CaSn2Bi2 (R-3m) by r2SCAN+rVV10 => states at the Fermi level per eV per atom of its element (Ca 3d) 0.018, states at the Fermi level per eV per atom of its element (Sn 5s) 0.020, states at the Fermi level per eV per atom of its element (Sn 5p) 0.067, states at the Fermi level per eV per atom of its element (Bi 6s) 0.010, states at the Fermi level per eV per atom of its element (Bi 6p) 0.039